r²SCAN+rVV10 predicts that Ta2TeSe2 in P21/m has an incompressibility of 81 GPa.
r²SCAN+U predicts that ilmenite-type MnSnO3 has a magnetic moment per atom of 0.0 Bohr magnetons per atom.
r²SCAN+rVV10 predicts that Na6ZnO4 in P6_3mc has an elastic shear modulus of 31 GPa and a Young's modulus of 80 GPa.
r2SCAN meta-GGA predicts that SmPt2Cu3 in P6/mmm has a density ρ of 12.47 g cm⁻³, a signed distance to the hull of all other phases (positive above) of 5 meV per atom and a DOS(E_F) of 0.24 per eV per atom.
r2SCAN meta-GGA predicts that NiPt4Zn3 in I4/mmm has an E_f of -0.5 eV/atom.
r2SCAN meta-GGA gives a (1 0 0)-oriented surface of ErPO4 in I4_1/amd (remark: 4f levels left out) an ionisation energy of 7.6 eV.
r2SCAN meta-GGA gives KLaAu2Sb2 in P-3m1 an elastic shear modulus of 23 GPa and a Young's modulus of 58 GPa.
HSE06 hybrid DFT predicts that β1-K2ThF6 has a theoretical E_g of 9.0 eV.
r²SCAN, against HSE06's band edges predicts that C in an interstitial position (C_i) in GaAl7O12 in R-3 has a donor ionization energy of 3.56 eV, an acceptor CTL w.r.t. VBM of 4.62 eV and an energy separation between the deepest defect level and the nearest band edge of 3.56 eV.
the study of adsorption in HSE06 (starting from r²SCAN's structures) gives a (1 1 0)-oriented surface of Ag2MgSiS4 in I-42m (slab: large) an energy of hydrogen adsorption with the Heyd–Scuseria–Ernzerhof (HSE06) functional of 1.13 eV.
r2SCAN meta-GGA gives CaSi2 in I4_1/amd an E_f of -0.4 eV/atom. As measured, CaSi2 (R-3m) has a formation enthalpy of -151.04 kJ/mol.
r2SCAN meta-GGA gives pyrochlore Nd2Zr2O7 an E_f of -3.7 eV/atom. Experimentally, it has a formation enthalpy of -4122 kJ/mol (298 K).
r²SCAN+rVV10 gives Cu9Se8 in R3m a V/N of 19 Å³/atom.
r²SCANh predicts that Y16Zn7PdS32 in P-43m has an E_f of -1.9 eV/atom.
r²SCAN+D4 predicts that BiSb2Te4 in R-3m has a density ρ of 6.91 g cm⁻³, a signed distance to the hull of all other phases (positive above) of 81 meV per atom and a DOS(E_F) of 0.50 per eV per atom.
r²SCAN+rVV10 gives CuAlTeSe in Cc a density ρ of 5.12 g cm⁻³, a signed distance to the hull of all other phases (positive above) of 15 meV per atom and a cohesive energy of 3.81 eV/atom.